{"compound": "ferroelectric o-phase (Pca21) Hf0.5Zr0.5O2 (111) layer between two grounded Ru (0001) contacts", "system": "6 cation planes thick, ordered alloy, hcp Ru strained to fit the film, abrupt single-domain model, polarization counted from cubic fluorite, polarized from bottom to top, with one O vacancy just under cation plane 3 from the bottom (by its place in the cubic fluorite), on a site that is threefold in the bulk, one per 45 Å², neutral cell, planes counted from the interface that the polarization points away from", "method": "r²SCAN+rVV10", "remark": "not checked against measurements", "Fermi-level density of states of cation layer 1 [per eV per cation]": 0.084, "Fermi-level density of states of cation layer 2 [per eV per cation]": 0.0082, "Fermi-level density of states of cation layer 3 [per eV per cation]": 0.0016, "Fermi-level density of states of cation layer 4 [per eV per cation]": 0.00059, "Fermi-level density of states of cation layer 5 [per eV per cation]": 0.0077, "Fermi-level density of states of cation layer 6 [per eV per cation]": 0.14}
{"compound": "ferroelectric o-phase (Pca21) Hf0.5Zr0.5O2 (001) layer between two grounded Mo (110) contacts", "system": "8 cation planes thick, ordered alloy, bcc Mo strained to fit the film, abrupt single-domain model, polarization counted from cubic fluorite, polarized from bottom to top, with one O vacancy between cation planes 3 and 4 from the bottom, on a site that is threefold in the bulk, one per 79 Å², neutral cell, planes counted from the interface that the polarization points away from", "method": "r²SCAN+rVV10", "remark": "not checked against measurements; the defect is spread over several sites", "Fermi-level density of states of cation layer 1 [per eV per cation]": 0.13, "Fermi-level density of states of cation layer 2 [per eV per cation]": 0.0095, "Fermi-level density of states of cation layer 3 [per eV per cation]": 0.00067, "Fermi-level density of states of cation layer 4 [per eV per cation]": 5.6e-05, "Fermi-level density of states of cation layer 5 [per eV per cation]": 5.9e-05, "Fermi-level density of states of cation layer 6 [per eV per cation]": 0.00078}
{"compound": "polar Pca2_1 Hf0.5Zr0.5O2(001) slab between the Ti faces of two TiN(111) electrodes shorted together", "system": "8 cation planes thick, ordered alloy, rock-salt TiN strained to fit the film, abrupt single-domain model, polarization counted from cubic fluorite, polarized from bottom to top, with one O vacancy in the outermost layer at the top interface, one per 79 Å², neutral cell, planes counted from the interface that the polarization points away from", "method": "r²SCAN+rVV10", "remark": "not checked against measurements; the film became distorted at an interface", "Fermi-level density of states of cation layer 1 [per eV per cation]": 0.24, "Fermi-level density of states of cation layer 2 [per eV per cation]": 0.014, "Fermi-level density of states of cation layer 3 [per eV per cation]": 0.0020, "Fermi-level density of states of cation layer 4 [per eV per cation]": 0.00033, "Fermi-level density of states of cation layer 5 [per eV per cation]": 0.0012, "Fermi-level density of states of cation layer 6 [per eV per cation]": 0.015}
{"compound": "ferroelectric o-phase (Pca21) Hf0.5Zr0.5O2 (001) layer between two grounded W (110) contacts", "system": "4 cation planes thick, ordered alloy, bcc W strained to fit the film, abrupt single-domain model, polarization counted from cubic fluorite, planes counted from the interface that the polarization points away from", "method": "r²SCAN+rVV10", "remark": "not checked against measurements", "Fermi-level density of states of cation layer 1 [per eV per cation]": 0.095, "Fermi-level density of states of cation layer 2 [per eV per cation]": 0.0055, "Fermi-level density of states of cation layer 3 [per eV per cation]": 0.0089, "Fermi-level density of states of cation layer 4 [per eV per cation]": 0.22}
{"compound": "wurtzite AlN(0001) film sandwiched between two Ta(110) electrodes under short-circuit boundary conditions", "system": "8 cation planes thick, bcc Ta strained to fit the film, abrupt single-domain model, planes counted from the interface that the polarization points away from", "method": "r²SCAN+rVV10", "remark": "not checked against measurements", "Fermi-level density of states of cation layer 1 [per eV per cation]": 0.013, "Fermi-level density of states of cation layer 2 [per eV per cation]": 0.00085, "Fermi-level density of states of cation layer 3 [per eV per cation]": 9.2e-05, "Fermi-level density of states of cation layer 4 [per eV per cation]": 1.5e-05, "Fermi-level density of states of cation layer 5 [per eV per cation]": 5e-05, "Fermi-level density of states of cation layer 6 [per eV per cation]": 0.00038}
{"compound": "wurtzite AlN(0001) film sandwiched between two Al(111) electrodes under short-circuit boundary conditions", "system": "10 cation layers thick, fcc Al strained to match the film, abrupt interfaces, single domain, layers numbered along the polarization direction", "method": "r²SCAN+rVV10", "remark": "not checked against measurements; an electrode reconstructed", "Fermi-level density of states of cation layer 1 [per eV per cation]": 0.0036, "Fermi-level density of states of cation layer 2 [per eV per cation]": 0.00034, "Fermi-level density of states of cation layer 3 [per eV per cation]": 3.3e-05, "Fermi-level density of states of cation layer 4 [per eV per cation]": 3.4e-06, "Fermi-level density of states of cation layer 5 [per eV per cation]": 7.9e-07, "Fermi-level density of states of cation layer 6 [per eV per cation]": 2.9e-06}